Calculated properties

Compound; Symmetry; Functional; TaNbN2–TaVN2 mixing energy (P-6 endmembers as reference) [meV atom⁻¹]
Ta3NbV2N6; P-6; PBE; 1.081